Calculated properties

Crystal  Symmetry  Case  Theory  (0001) out-of-plane strain [%]
InGa2N3  P6_3mc  (0001) plane strained biaxially by -0.5%  DFT-PBE  0.255